With r2SCAN, we obtain for Ti2Ni2Pd in P4/mbm an interband contribution to ε2 at 0.5 eV of 78, an interband contribution to ε2 at 0.75 eV of 74, an interband contribution to ε2 at 1 eV of 50, an interband contribution to ε2 at 1.25 eV of 29, an interband contribution to ε2 at 1.5 eV of 21 and an interband contribution to ε2 at 2 eV of 21. With r2SCAN, we obtain for Mo2O3(PO4)2 in P2_1/m, no. 11 an electron effective mass along b of 3.9 mₑ and an electron m* at 17° relative to the a axis of 9.4 mₑ.